Computed values

DD-PBE0 on HSE06 geometries gives the F_C-V_Si associate in 4H-silicon carbide (polytype: 4H, defect charge: -2, total spin: 1/2, Si site: hexagonal, C site: quasi-cubic, approx. defect point group: C1) a net spin magnetization summed over all C sites of 0.93 electrons, a net spin magnetization summed over all F sites of 0.01 electrons and a net spin magnetization summed over all Si sites of 0.06 electrons.